Calculated properties

Task: estimate the r²SCAN + T-matrix result for indium on the silicon site in β-SiC (defect charge of -1) (remark: not checked against measurements; the defect's scattering is probably a little low; a weak resonance can come from the cell's size).
Answer: resonant phonon-scattering frequency 4.4 THz